[r²SCAN] amorphous In-Ga-Zn oxide (In:Ga:Zn = 5:1:3), Zn atom (bonded to 4 O; 3.91 Å from the defect) at an O vacancy (charge 0; the missing O was bonded to 4 In; nearest metals In at 1.7 Å, In at 1.9 Å, In at 2.1 Å, In at 2.6 Å and Zn at 3.2 Å) (remark: such values missed their lab check; a learned potential made the glass; it may ionize in a larger cell): ⁶⁷Zn NMR quadrupolar coupling parameter C_Q = 16.9 MHz, quadrupolar asymmetry parameter ηQ = 0.45
[r2SCAN ΔSCF on r2SCAN+rVV10 geometries] bare (110) face of NiAl, C atom (bonded to 3 H and N) of intact adsorbed HNEtMe, coverage = 1.08/nm2 (remark: not checked against measurements): initial-state part of the C 1s shift (relative to C bonded to 3 H and N in gaseous HNEtMe, after adding the adsorbate-free surface's work function) = 1.71 eV
[HSE] nitrogen substituting for oxygen in amorphous InGaZnO4 with a low density of 5.53 g/cm³, fourfold O site in the pristine host, with Zn at 1.98 Å and In at 2.15, 2.40 and 2.40 Å (remark: a learned potential made the glass; not checked against measurements, and a related check on crystals missed; the RPA puts such levels lower in energy; one site in one model): trap depth Ec − Et (1+/1-) = 0.35 eV
[HSE06 on r2SCAN geometries] amorphous oxide of Ga and Zn in the atomic ratio 1:2, O atom (bonded to 1 Ga and 2 Zn at 1.82 to 1.94 Å), pristine, quenched model 1 (remark: such values missed their lab check; a learned potential made the glass; the sign means little, as η is near 1): oxygen-17 quadrupolar coupling C_Q = -5.14 MHz
[binary-encounter-Bethe (BEB) theory on Hartree-Fock orbitals with an ωB97M-V threshold] gaseous SiFCl2, name: dichlorofluorosilyl radical (remark: not checked against measurements): total ionisation cross section σ_ion for 70 eV electrons = 9.23 Å², total ionisation cross section σ_ion for 100 eV electrons = 9.05 Å², total ionisation cross section σ_ion for 200 eV electrons = 7.25 Å², total ionisation cross section σ_ion for 500 eV electrons = 4.29 Å², total ionisation cross section σ_ion for 1000 eV electrons = 2.61 Å²
[GGA-PBEsol] copper at the coincidence-lattice interface between the (0001) face of Ru and the (001) face of TiN, Γ = 1/1.01 atoms/nm², 16:11 interface supercell, twisted by 4.3°, TiN lattice strained 3.1% and -0.2% (remark: the same calculation in r2SCAN missed its lab check; an idealized interface, with no sites tried inside the TiN): Rice-Wang change in cleavage work per impurity atom (negative when embrittling), impurity left on the TiN side of the cleaved interface = 2.59 eV
[ωB97M-V/SMD//B3LYP-D4] second transition state in the aqueous cleavage of the Si-Si bond of SiH2(OH)-SiH3 (a cluster model of silicon) by F⁻, 3 further explicit waters, etchant at 1 mol/L, associative path; at this point: Si-Si breaks: Si-Si Wiberg bond order (bond to the leaving group) = 0.28, IAO-derived charge of the silicon center = 1.35 e, partial charge on the leaving silicon from intrinsic atomic orbital analysis = -0.22 e
[LAK + defect scattering theory] orthorhombic ZrSi2 (Cmcm), substitutional C on the Si site, 4c silicon site, first neighbor another silicon atom 2.60 Å away (remark: not checked against measurements): isotropic average of the dilute-limit defect resistivity per at.% = 38.3 μΩ cm per at.%
[r²SCAN] amorphous In-Ga-Zn oxide (In:Ga:Zn = 1:1:4), O atom (bonded to 1 In and 3 Zn; 3.76 Å from the defect) at an O vacancy holding two H (charge +2; as one H on metal and a hydroxyl; the missing O was bonded to 1 Ga and 2 Zn; nearest metals Ga at 1.8 Å, Zn at 1.9 Å, Zn at 2.9 Å, Ga at 3.3 Å and Zn at 3.4 Å) (remark: not checked against measurements; a learned potential made the glass; without the cell's charged background, about 0.2 eV higher per unit of positive charge; with the core hole its sign may differ): initial-state O 1s core-level binding energy shift relative to the O average in the defect-free film = 0.40 eV, defect-induced initial-state shift in the O 1s binding energy of the same atom = 0.00 eV
[HSE06 ΔSCF on r2SCAN+rVV10 geometries] (0001)-oriented β-Si3N4 with surface concentrations of 6.0 × 10¹⁴ NH2/cm² and 6.0 × 10¹⁴ NH/cm², surface N atom (bonded to 2 H and Si, and to Hf of the adsorbate; donating an H bond to N; level with the adsorbate-free surface's top heavy atom) beside intact adsorbed HfCl4, coverage = 0.67/nm2 (remark: its lab check passed, but had no case like this): N 1s XPS binding energy referred to the vacuum level of the surface before adsorption and calibrated to a single measured peak = 402.77 eV, N 1s binding energy shift relative to the substrate peak = 2.33 eV
[a mean-field microkinetic model on optB88-vdW//rev-vdW-DF2 (worse than guessing on published processes)] thermal ALD of TiSi2 on Si-terminated C54-TiSi2(111) from Ti(N(CH3)2)2Cl2, then Si3H8, doses: 10 Pa for 2 s then 100 Pa for 10 s, with 5 s purges (remark: this model missed its lab check; growth from the precursor alone may be false; the model has no sink for the precursor's carbon, so any that stays limits growth; some by-products' volatility is assumed; saturation is unsure, as dense layers rebuild the surface; no growth of TiSi2, with solid SiC favoured; that may be false, as this functional puts deposition too far uphill): net Si GPC at 100 °C = 0.00 atoms/nm², net Ti GPC at 100 °C = 0.00 atoms/nm², net Si GPC at 200 °C = 0.00 atoms/nm², net Ti GPC at 200 °C = 0.00 atoms/nm²
[r2SCAN+rVV10] t-HfO2 (101) slab in vacuum (P42/nmc, 5 cation layers), hkl in the 3.6 × 3.6 × 5.2 Å cell setting, 4 HF/45 Å² adsorbed on each face (remark: not checked against measurements; it may have no barrier to the lower form; sensitive to the arrangement of H; only metastable): ⟨M–O⟩ bond length of 3-coordinated O at the higher-vacuum-level termination = 2.09 Å, average Bader charge of 3-fold cation-coordinated oxygen at the higher-vacuum-level surface = -1.30 e, ⟨M–O⟩ bond length of 4-coordinated O at the higher-vacuum-level termination = 2.20 Å, average Bader charge of 4-fold cation-coordinated oxygen at the higher-vacuum-level surface = -1.34 e, average bond length of H2O bonded to 1 cation on the surface with the higher vacuum level = 2.34 Å, ⟨q_Bader⟩ for H2O coordinated by 1 cation on the higher-E_vac surface = 0.04 e